Simulation summary

* corundum (Al₂O₃), Mn atom occupying an Al lattice site, orientation-averaged, defect charge -1, spin moment 5 μ_B, concentration 1·10²⁰ cm⁻³, neglecting scattering by free electrons and holes: r²SCAN + T-matrix and Boltzmann transport (remark: this method missed its lab check on dopants that give free carriers; the defect's scattering is probably a little low; leaves out scattering by the defect's spin or reorientation) lattice contribution to thermal conductivity at 300 K including boundary scattering with L_b = 20 nm 11.4 W m-1 K-1, lattice contribution to thermal conductivity at 300 K including boundary scattering with L_b = 100 nm 18.2 W m-1 K-1, lattice contribution to thermal conductivity at 300 K including boundary scattering with L_b = 1000 nm 26.8 W m-1 K-1
* 4H-SiC (No. 186), Mn interstitial defect, 4H polytype, +1 charge state, defect concentration 1×10²⁰ cm⁻³, free-carrier scattering neglected, directionally averaged: r²SCAN + T-matrix and Boltzmann transport (remark: this method missed its lab check on dopants that give free carriers; the defect's scattering is probably a little low) lattice contribution to thermal conductivity at 300 K including boundary scattering with L_b = 20 nm 24.3 W m-1 K-1, lattice contribution to thermal conductivity at 300 K including boundary scattering with L_b = 100 nm 52.6 W m-1 K-1, lattice contribution to thermal conductivity at 300 K including boundary scattering with L_b = 1000 nm 105 W m-1 K-1